Simulation summary

With DFT-r2SCAN, we obtain for a (001)-oriented CaO$_2$ surface (I4/mmm) a surface formation energy of 0.21 J m⁻². With DFT-r2SCAN, we obtain for InNi$_2$Sc$_2$ (P4/mbm) an E$_{form}$ of -0.53 eV per atom. Calculations on Sc$_4$SbS$_3$ (P6$_3$/mmc) with r²SCAN+rVV10 yield a V$_{zz}$(Sb) of -4.00 10²¹ V/m², an EFG asymmetry parameter η at Sb of 0.00 and a highest zero-field quadrupole resonance frequency of antimony-121 of 15.7 MHz. With DFT-r2SCAN, we obtain for a (130)-oriented Al$_4$ThC$_4$ surface (I4/m) a VBM depth below vacuum of 4.24 eV. With Boltzmann equation in r²SCAN, we obtain for Ca$_2$Ge$_3$O$_8$ (C2/m) an off-diagonal share of the lattice thermal conductivity at 300 K from r2SCAN Boltzmann transport of 6.37 %, a lattice thermal conductivity anisotropy κ$_{max}$/κ$_{min}$ at 300 K (r2SCAN) of 1.67, a smallest principal value of the lattice thermal conductivity tensor at 300 K calculated with the r²SCAN functional of 6.07 W m⁻¹ K⁻¹, a mean relative phonon linewidth at 300 K (r2SCAN) of 2.5 % and an average lattice thermal conductivity at 300 K from the Boltzmann transport equation with r2SCAN of 7.63 W m⁻¹ K⁻¹. Calculations on the (10-12) surface of Y2MgZn3 (P-3m1) with DFT-r2SCAN yield a surface formation energy of 1.16 J m⁻². Calculations on CoFe$_7$ (Im$\bar{3}$m) with r²SCAN+rVV10 yield an E$_{form}$ of -0.06 eV per atom. Calculations on AgMg$_2$Sc$_2$ (I4/mmm) with phonons alone in PBEsol, at 300 K yield an electron MFP at 300 K of 4.7 nm. With DFT-r2SCAN, we obtain for NbSi (Cmcm) an elastic shear modulus of 107 GPa and a modulus of elasticity in tension of 272 GPa. With a photodiode's simulation (drift-diffusion, with HSE06's gap and AMSET on r²SCAN's bands), we obtain for Cu$_2$S (P4$_3$2$_1$2) a PD bandwidth of 40.67 GHz, a bandwidth-efficiency product (BEP) of 39.82 GHz and a photodiode saturation current density of 7068.2 A/cm². Calculations on InGeSe (R-3m) (carriers: electrons) with DFT-HSE06 yield a min[E$_{CB2}$(k) − E$_{CB1}$(k)] for k near the CBM (HSE06, up to 5 eV) of 0.87 eV. Calculations on CuZr$_4$Ge (P4/mcc) (spin-orbit: if heavy) with DFT-r2SCAN yield an Allen-Dynes logarithmic average frequency ω$_{ln}$ (r2SCAN, any SOC correction included) of 12.9 meV, a London magnetic penetration depth of the defect-free crystal (r2SCAN plus any SOC correction) of 90 nm, a ξ$_{clean}$ (r²SCAN, incl. spin-orbit coupling correction, if any) of 21 nm, a relative width of the superconducting gap distribution on the Fermi surface in r2SCAN, with any spin-orbit coupling correction of 55 % and a λ × mean-squared phonon energy from r2SCAN (SOC correction included, if any) of 229 meV². Calculations on GeS2 (I-42d) with AMSET without the carriers' screening of phonons (r²SCAN's bands fitted to HSE06's, with spin-orbit coupling) yield a fraction of electron scattering due to polar phonons in the pure crystal at 300 K of 97 %, an n-type power factor anisotropy at 300 K (AMSET, best-axis peak over worst-axis value at the same doping) of 1.9, an AMSET-calculated best-axis power factor (PF) at 300 K, maximized over electron concentration of 8.8 μW/(cm K²), an AMSET n-type conductivity at 300 K for n = 10¹⁹ cm⁻³ of 22 S/cm and a μ$_n$ from AMSET at 300 K and 10¹⁹ electrons/cm³ of 14 cm²/Vs. With DFT-r2SCAN, we obtain for BiPd$_5$Se$_2$ (I4/mmm) a volume of 19.7 Å^3/atom. Calculations on Mn$_2$La$_2$RbO$_7$ (I4/mmm) with PBEsol+DMFT at 600 K yield a relative resistivity variation (assumed scattering rate 1/τ → 0.1/τ) of 8 %, an electronic thermal conductivity κ$_e$ in the paramagnetic state at 600 K from DMFT of 1.6 W m⁻¹ K⁻¹ and a paramagnetic PF (DMFT, 600 K) of 0.3 μW/(cm K²). Calculations on a (103)-oriented Th$_3$Si$_2$S surface (Immm) with DFT-r2SCAN yield a WF of 3.27 eV.